Simulation summary

Calculations on rhombohedral Pb2CGe [R3m] with PBEsol yield an enthalpy of formation of 0.42 eV/atom.